{"compound": "Mo2ReS6", "system": "nanosheet", "method": "rSCAN", "remark": "doubtful: it includes the strain energy of another functional's geometry", "formation energy [eV/atom]": -0.78}
{"compound": "trigonal Te", "space_group": "P3121", "system": "+2% uniaxial strain along [1-100], other dimensions held", "method": "hybrid DFT (HSE06)", "calculated E_gap [eV]": 0.40, "expt.": "unstrained Te (P3121): band gap = 0.33 eV (0 K)"}
{"compound": "In", "space_group": "I4/mmm", "method": "DFT (PBEsol)", "density ρ [g/cm^3]": 7.468, "average distance from each atom to its closest neighbor [Å]": 3.251, "expt.": "density = 7.3 g/cm³ (distorted fcc)"}
{"compound": "LaHfFe4Si4", "space_group": "C2/m, #12", "method": "SevenNet-0 (machine-learned potential)", "remark": "without LO-TO splitting", "highest phonon wavenumber at q = 0 (without LO–TO splitting) [1/cm]": 430}
{"compound": "Si3Ge5", "space_group": "Pmm2, #25", "method": "PET-OMat-S (machine-learned potential)", "atomic volume [Å^3/atom]": 22.4}
{"compound": "SnSO4", "system": "sheet, +0.5% biaxial strain in its plane", "method": "HSE06@PBE", "electron affinity (EA) [eV]": 3.18}
{"compound": "KGaHg2", "space_group": "F-43m, #216", "method": "SCAN", "atomic volume [Å^3/atom]": 25.8}
{"compound": "HfZr2TiO8", "space_group": "Amm2, #38", "method": "DFT (PBEsol)", "atomic volume [Å^3/atom]": 10.7}